Simulation summary

hydroxylated α-cristobalite SiO2(101) (single silanols, 4.9 OH/nm²), band of the O-H stretch of OH bonded to Si (one mode per cell) at the reacting site after the step O-H* + RuCpEt(CO)2 → O-Ru(C5H5)(CO)2* + C2H6, 1.6 nm² cell by rev-vdW-DF2 (remark: the product may have lower forms) → mean bond distance of the stretching bonds 0.975 Å